Compound  Symmetry  Case  Theory  Result
Hg₇Se₂Te₅  Cm, #8  Bi incorporated on the Te sublattice (Bi(Te)) (site 2 of 5), 10% Bi  r2SCAN meta-GGA  lattice constant a 15.17 Å; lattice constant b 4.534 Å; lattice constant c 13.85 Å; mean distance from the doped site to its 4 nearest neighbours 2.830 Å; change in volume per atom 0.287 %
Ni₂TiMgSb₂  I4̄2d, #122  -  DFT (PBEsol)  elastic constant C13 69.39 GPa; elastic constant C33 212.2 GPa; elastic constant C44 71.26 GPa; Poisson's ratio (Hill average) 0.250